Simulation summary

Cu3 Ge4 Pt1 Y2 (No. 115) by r2SCAN → EFG tensor eigenvalue V<sub>zz</sub> for Pt -6.37 ×10²¹ V/m², asymmetry parameter η of the Pt EFG tensor 0.00
B2 Co7 Y3 (No. 166) by r2SCAN + spin-orbit coupling → magnetic anisotropy constant K -0.63 MJ/m³, magnetic anisotropy energy (MAE) -0.089 meV per magnetic atom
GaAlSb2 (P-4m2), Al vacancy, in the growth that favours it most by r2SCAN+rVV10 with HSE06 band edges → formation energy E<sub>f</sub> of the defect with charge +3 for a Fermi level at the top of the valence band 2.50 eV, formation energy E<sub>f</sub> of the defect with charge +2 for a Fermi level at the top of the valence band 2.59 eV, formation energy E<sub>f</sub> of the defect with charge -1 for a Fermi level at the top of the valence band 2.85 eV, formation energy E<sub>f</sub> of the defect with charge -2 for a Fermi level at the top of the valence band 3.18 eV, formation energy E<sub>f</sub> of the defect with charge -3 for a Fermi level at the top of the valence band 3.82 eV
Au1 La1 Sr1 Te3 (No. 11), 197Au Mössbauer effect by r2SCAN+rVV10 → Au quadrupole splitting 0.79 mm/s, EFG tensor eigenvalue V<sub>zz</sub> for Au 7.43 ×10²¹ V/m², asymmetry parameter η of the Au EFG tensor 0.12
Au1 Ga1 (No. 62) by r2SCAN → EFG tensor eigenvalue V<sub>zz</sub> for Au -9.45 ×10²¹ V/m², asymmetry parameter η of the Au EFG tensor 0.75, unsigned quadrupole coupling constant (QCC) of Au 125 MHz, highest Au NQR frequency 68.0 MHz
Bi3 K3 Se8 U1 (No. 166) by r2SCAN+rVV10 shifted to the HSE06 gap → calculated absorption onset relative to the band gap 0.85 eV
MgHg2Se2S (Cmc21) by r2SCAN+rVV10 → root mean square displacement (RMSD) of Mg along the crystallographic a axis at 298 K 0.141 Å, root mean square displacement (RMSD) of Mg along the crystallographic b axis at 298 K 0.134 Å, √⟨u_c²⟩ of Mg at 298 K 0.131 Å, root mean square displacement (RMSD) of Hg along the crystallographic a axis at 298 K 0.189 Å, root mean square displacement (RMSD) of Hg along the crystallographic b axis at 298 K 0.198 Å, √⟨u_c²⟩ of Hg at 298 K 0.206 Å
Mn1 Ni1 Zr1 (No. 74) by r2SCAN + spin-orbit coupling → magnetic anisotropy constant K 0.28 MJ/m³, magnetic anisotropy energy (MAE) 0.079 meV per magnetic atom, magnetocrystalline anisotropy field μ₀H_A 0.99 T, magnetic hardness parameter 0.84, theoretical limit of the magnetic energy product (BH)_max 98 kJ/m³
Ag1 As1 Sn1 Te3 (No. 11), hole carriers by r2SCAN + spin-orbit coupling (remark: The undoped crystal's own electrons and holes change the coefficient by 10 μV/K or more up to 10¹⁹ per cm³ at 600 K and up to 10²⁰ at 900 K, and the second set's often at heavier doping and lower temperature too. Those values, of which some even have their sign reversed, hang on the gap, and on giving electrons and holes the same relaxation time. r2SCAN usually makes a gap too narrow. HSE06 gives these bands a gap of 0.53 eV) → thermoelectric power (TEP) at 600 K with doping of 1e+18 per cubic centimetre -39 μV K⁻¹
Co3 Pd4 (No. 12) by r2SCAN + spin-orbit coupling → magnetic anisotropy constant K 0.52 MJ/m³, magnetic anisotropy energy (MAE) 0.10 meV per magnetic atom, magnetocrystalline anisotropy field μ₀H_A 1.4 T, magnetic hardness parameter 0.88, theoretical limit of the magnetic energy product (BH)_max 167 kJ/m³
amorphous Ca0.9Hf0.1O1.1 on monolayer WS2 by r2SCAN (remark: a learned potential made the glass; this method failed its lab check) → gate insulator density ρ<sub>ins</sub> 3.602 g/cm^3, gate dielectric optical permittivity ε<sub>opt</sub> 3.366
AuSn(0001) grown on AlSb(111)B by r2SCAN+rVV10 → interface dipole potential 0.07 eV
S3 Sb4 (No. 166) by HSE06 + spin-orbit coupling → Seebeck coefficient S<sub>c</sub> of the undoped material at 300 K 13 μV K⁻¹, Seebeck coefficient S<sub>c</sub> of the undoped material at 600 K -4 μV K⁻¹, Seebeck coefficient S<sub>c</sub> of the undoped material at 900 K -41 μV K⁻¹
Bi1 O6 Rh1 Sb1 (No. 163) by HSE06 → calculated band gap 0.97 eV
Au1 Sn3 Te2 (No. 139) by r2SCAN+rVV10 → EFG tensor eigenvalue V<sub>zz</sub> for Au -11.9 ×10²¹ V/m², asymmetry parameter η of the Au EFG tensor 0.00, unsigned quadrupole coupling constant (QCC) of Au 157 MHz, highest Au NQR frequency 78.4 MHz
Ca2 Fe1 O6 Ta1 (No. 11) by r2SCAN+U shifted to the HSE06 gap → threshold energy for direct absorption of 10 per micrometer 4.43 eV
Co1 O14 S2 Sm2 Te2 (No. 2), for T = 300 K by r2SCAN+U → four-phonon percentage of the total scattering rate of heat-carrying phonons 9, 100 × κ<sub>C</sub>/(κ<sub>P</sub> + κ<sub>C</sub>) 11
F4 Ir1 (No. 19), 193Ir Mössbauer effect by r2SCAN → Ir quadrupole splitting -3.79 mm/s, EFG tensor eigenvalue V<sub>zz</sub> for Ir -24.4 ×10²¹ V/m², asymmetry parameter η of the Ir EFG tensor 0.17
Al1 Ba1 Pd1 Pt1 (No. 160) by r2SCAN → EFG tensor eigenvalue V<sub>zz</sub> for Pt 18.1 ×10²¹ V/m², asymmetry parameter η of the Pt EFG tensor 0.00
Ag1 Au2 In2 Mg1 Y3 (No. 38) by r2SCAN → EFG tensor eigenvalue V<sub>zz</sub> for Au 22.6 ×10²¹ V/m², asymmetry parameter η of the Au EFG tensor 0.48, unsigned quadrupole coupling constant (QCC) of Au 299 MHz, highest Au NQR frequency 155 MHz
YRh2Au (P4/mmm) by r2SCAN → EFG tensor eigenvalue V<sub>zz</sub> for Au -14.7 ×10²¹ V/m², asymmetry parameter η of the Au EFG tensor 0.00
B4 In5 Ir9 (No. 189) by r2SCAN → EFG tensor eigenvalue V<sub>zz</sub> for B -0.18 ×10²¹ V/m², unsigned quadrupole coupling constant (QCC) of B 0.179 MHz, highest B NQR frequency 0.090 MHz
Br6 Cr1 Li1 Rb2 (No. 164) by r2SCAN + spin-orbit coupling → magnetic anisotropy constant K 0.0002 MJ/m³, magnetic anisotropy energy (MAE) 0.0003 meV per magnetic atom
Ga3 Rh4 V1 (No. 123) by r2SCAN → Curie-Weiss temperature θ<sub>CW</sub> -9.8 K